Simulation summary

compound, symmetry, system, theory, remark, surface energy [J/m²]
Rb2PdO2, "Immm, #71", "(010) face, thickness t = 6.1 Å", HSE06, -, 0.5
Pt3Pd2Cu, "P-3m1, #164", "(10-10) face, thickness t = 9.4 Å", LDA, doubtful: it includes the strain energy of another functional's geometry, 2.3
RbSbF3Br, "P-1, #2", "(010) face, thickness t = 20.4 Å", HSE06, -, 0.1
BaNiSb, "P213, #198", "(001) face, thickness t = 13.6 Å", PBEsol, -, 0.7
Cr2Mn3Al, "P4/mmm, #123", "(110) face, thickness t = 5.9 Å", MACE-MPA-0 (machine-learned potential), -, 2.3
NiPt, "P3m1, #156", "(11-20) face, thickness t = 8.0 Å", LDA, doubtful: it includes the strain energy of another functional's geometry, 2.8
WPd3, "Pmmn, #59", "(100) face, thickness t = 6.8 Å", SevenNet-0 (machine-learned potential), -, 2.1
Rh2Pd, "I4/mmm, #139", "(100) face, thickness t = 6.7 Å", PBEsol, -, 2.5
Ta3Mo, "Pmma, #51", "(100) face, thickness t = 4.6 Å", EAM (force field), -, 2.1
TaNbSe8, "P422, #89", "(100) face, thickness t = 11.8 Å", MACE-MPA-0 (machine-learned potential), -, 0.1
AgZnInSe3, "Cm, #8", "(010) face, thickness t = 6.2 Å", PBEsol, -, 0.4
Ta4Nb5, P-3m1, "(10-10) surface, 12.0 Å film", r²SCAN+SOC, doubtful: it includes the strain energy of another functional's geometry, 2.6
Sc2CoSiGe, "C2/m, #12", "(001) face, thickness t = 8.3 Å", r²SCAN+rVV10, -, 1.5
Fe4PdNi5, "Pmmm, #47", "(110) face, thickness t = 6.1 Å", r²SCAN, doubtful: it includes the strain energy of another functional's geometry, 2.1
inverse Heusler Fe2CoAl, -, "(110) face, thickness t = 8.0 Å", r²SCAN, -, 2.2
InAl4PAs4, Cm, "(010) surface, 8.1 Å film", HSE06, -, 0.8
ScHf4Rh5, "P4/mmm, #123", "(110) face, thickness t = 6.9 Å", HSE06, doubtful: it includes the strain energy of another functional's geometry, 1.5
Sc5PtNi4, "P4/mmm, #123", "(110) face, thickness t = 8.9 Å", HSE06, doubtful: it includes the strain energy of another functional's geometry, 1.3
Y2ScGe2, "P4/mbm, #127", "(100) face, thickness t = 10.9 Å", r²SCAN, -, 1.6
Cr2RhN, "R3m, #160", "(11-20) face, thickness t = 5.4 Å", PBEsol, doubtful, 2.9
BaPdP, I41md, "(100) surface, 6.6 Å film", HSE06, doubtful: it includes the strain energy of another functional's geometry, 0.9
Ti2WNi, "P4/mmm, #123", "(110) face, thickness t = 10.9 Å", MACE-MPA-0 (machine-learned potential), -, 2.2
AuAg2, "Immm, #71", "(100) face, thickness t = 8.5 Å", r²SCAN, -, 1.1
Pd2NiSn4, "R-3m, #166", "(10-11) face, thickness t = 14.4 Å", rMS-RPBEl, doubtful: it includes the strain energy of another functional's geometry, 0.8